DFT results

## RhCuAl4 (space group I422), Mn substituting for Cu, 1 in 4
PBEsol results
density of states N(E) averaged over approximately E_F ± 0.4 eV: 0.438 states/eV per atom
spin polarization near E_F: -2.66 %
maximum site-projected spin moment: 1.747 μ_B

## KCuMoN2 (space group P-4m2, no. 115)
PBE results
density of states N(E) averaged over approximately E_F ± 0.4 eV: 0.571 states/eV per atom

## ordered SnSi1.5Ge1.5C (space group P1, no. 1), neutral point defect V_Si (site 2 of 3), 30-atom cell
r²SCAN results
density of states N(E) averaged over approximately E_F ± 0.4 eV: 0.217 states/eV per atom

## Ti2PbC (space group P63/mmc)
PBEsol results
density of states N(E) averaged over approximately E_F ± 0.4 eV: 0.536 states/eV per atom